compound  symmetry  system  theory  remark  result  measured
NiAs-type titanium monosulfide  -  -  OFR2  -  density of states within about 0.4 eV of the Fermi level 0.632 states/eV per atom  -
BaCaSi4  P6/mmm  1 + 1 superlattice  AM05  -  density of states within about 0.4 eV of the Fermi level 0.491 states/eV per atom  -
AgHgGa2O4  P-6m2  -  DFT (LDA)  -  density of states within about 0.4 eV of the Fermi level 0.269 states/eV per atom  -
ordered ScHf2As0.5P0.5  C2/m  2 + 2 superlattice  DFT-HSE06  -  density of states within about 0.4 eV of the Fermi level 0.598 states/eV per atom  -
NbTiWCo  P4mm  -  DFT-PBEsol  -  density of states within about 0.4 eV of the Fermi level 0.905 states/eV per atom  -
Ba4GeP  P4/mmm  -  DFT-PBEsol  -  density of states within about 0.4 eV of the Fermi level 0.642 states/eV per atom; shear modulus (Hill average) 9.92 GPa; Young's modulus (Hill average) 26.54 GPa; elastic constant C11 41.09 GPa; elastic constant C12 26.96 GPa; elastic constant C13 13.50 GPa  -
NbS2  P63mc  -  DFT-r2SCAN  -  density of states within about 0.4 eV of the Fermi level 0.519 states/eV per atom  -
Co3Ru3Al5Ge  Cmmm  2 + 2 superlattice  v2-sregTM  -  density of states within about 0.4 eV of the Fermi level 0.513 states/eV per atom; spin polarisation near the Fermi level 11.09 %; largest spin moment on one atom 0.326 μB  -
Hf2Rh3  I4/mmm  -  rSCAN  -  density of states within about 0.4 eV of the Fermi level 0.598 states/eV per atom  -
CuAuAgIn  Pmm2  1 + 1 superlattice  DFT-PBEsol  -  density of states within about 0.4 eV of the Fermi level 0.310 states/eV per atom  -
BaLa2Fe  R3m  -  r²SCAN+rVV10  -  density of states within about 0.4 eV of the Fermi level 1.178 states/eV per atom  -
C15 TiCr2  -  -  DFT-HSE06  -  density of states within about 0.4 eV of the Fermi level 0.377 states/eV per atom; shear modulus (Hill average) 83.58 GPa; Young's modulus (Hill average) 223.7 GPa; elastic constant C11 315.4 GPa; elastic constant C12 188.1 GPa; elastic constant C44 100.3 GPa  -
Zr3Ti3CN2  P31m  1 + 1 superlattice  WC  -  density of states within about 0.4 eV of the Fermi level 0.846 states/eV per atom; spin polarisation near the Fermi level -1.20 %; largest spin moment on one atom 0.061 μB  -
FeCoSi  Pnma  -  optPBE-vdW  -  density of states within about 0.4 eV of the Fermi level 1.000 states/eV per atom; spin polarisation near the Fermi level -40.94 %; largest spin moment on one atom 1.836 μB  -
NaPoSe2  I41/amd  -  mTASK  -  density of states within about 0.4 eV of the Fermi level 0.186 states/eV per atom  -
IrSnPb  P4/nmm  1 + 1 superlattice  rSCAN  -  density of states within about 0.4 eV of the Fermi level 0.410 states/eV per atom  -
AgAuAl2  Pm  1 + 1 superlattice  DFT-PBEsol  -  density of states within about 0.4 eV of the Fermi level 0.228 states/eV per atom  -
MnCoSi  P63/mmc  -  AM05  -  density of states within about 0.4 eV of the Fermi level 0.821 states/eV per atom; spin polarisation near the Fermi level -18.19 %; largest spin moment on one atom 2.111 μB  MnCoSi (TiNiSi type, Pnma): ordered moment 3 μB (for Mn, approximate)
La2CoNi  P-3m1  3 + 3 superlattice  DFT-PBEsol  doubtful  density of states within about 0.4 eV of the Fermi level 0.943 states/eV per atom  -
Cr2C  I4/mcm  -  DFT-r2SCAN  -  density of states within about 0.4 eV of the Fermi level 0.803 states/eV per atom  -
Ru3AsP  P3m1  3 + 3 superlattice  DFT-HSE06  -  density of states within about 0.4 eV of the Fermi level 0.387 states/eV per atom  -
L12 TiAl3  Pm-3m  -  HSEsol  -  density of states within about 0.4 eV of the Fermi level 0.440 states/eV per atom  -
Sr2CaIn2Sb4  C2/m  -  DFT-HSE06  -  density of states within about 0.4 eV of the Fermi level 0.106 states/eV per atom  -
TiTaCN  C2/m  -  HISS  -  density of states within about 0.4 eV of the Fermi level 0.282 states/eV per atom  -
Ir2GaGe  Pmc21  1 + 1 superlattice  MS-B86bl  -  density of states within about 0.4 eV of the Fermi level 0.324 states/eV per atom  -
Ta2Mo2CoIrRh2  Pmmm  2 + 2 superlattice  DFT-r2SCAN  -  density of states within about 0.4 eV of the Fermi level 0.792 states/eV per atom  -
MgHfNbC  P2/m  1 + 1 superlattice  r²SCAN+SOC  -  density of states within about 0.4 eV of the Fermi level 0.541 states/eV per atom  -
ordered Ta0.5Nb0.5S2  P-3m1  1 + 1 superlattice  DFT (LDA)  -  density of states within about 0.4 eV of the Fermi level 0.463 states/eV per atom  -
CrMoP2  P-6m2  4 + 4 superlattice  HSEsol  -  density of states within about 0.4 eV of the Fermi level 0.302 states/eV per atom  -
SrPt2SnSi  P4/nmm  -  DFT-PBEsol  doubtful: the cells may differ in a second way, such as a distortion that only some of them made, so their differences needn't come from the stated change  density of states within about 0.4 eV of the Fermi level 0.442 states/eV per atom  -
Fe6RuIr  P-3m1  2 + 2 superlattice  DFT (LDA)  -  density of states within about 0.4 eV of the Fermi level 1.212 states/eV per atom  -
Ti2AgAu  Pmm2  1 + 1 superlattice  v2-sregTM  -  density of states within about 0.4 eV of the Fermi level 0.890 states/eV per atom; spin polarisation near the Fermi level 18.00 %; largest spin moment on one atom 0.821 μB  -